Formula, Case, Method, Remark, Average length of the bonds to neodymium [Å], Minimum Nd bond distance d_min [Å], Effective coordination number of Nd, Largest Nd displacement magnitude u_max from ideal positions [Å], Average length of the bonds to strontium [Å], Minimum Sr bond distance d_min [Å]
perovskite (SrTiO3)_8 containing 2 Sr-site Nd and 2 Ti-site Al, "space group Cm, single quasi-random configuration, relaxed stress-free cell", r²SCAN+rVV10, not checked against measurements, 2.599, 2.455, 10.3, 0.19, 2.697, 2.509